Calculated properties

interstitial H near the interface of orthorhombic HfO2(100) on amorphous SiO2, 1.9 Å into the amorphous SiO2 from interface 1, bonded to 1 O at charge +1, bonded to 1 Si at charge -1 | HSE06 hybrid DFT (remark: one site in one model; its depth differs with its charge; this method missed its lab check; includes rebonding) | mass-weighted displacement ΔQ between the charge states (+1/-1) 9.4 amu^½ Å
4H-SiC in P63mc, #186, Mg_Si–Si_C center, on the quasi-cubic site of C and the quasi-cubic site of Si, net spin 1 μB at charge +3 and 2 μB at charge +2 | HISS (remark: it has rearranged away from the named sites; one charge is never the lowest (negative U)) | mass-weighted displacement ΔQ between the charge states (+3/+2) 4.66 amu^½ Å | largest displacement of an atom between the charge states (+3/+2) 0.83 Å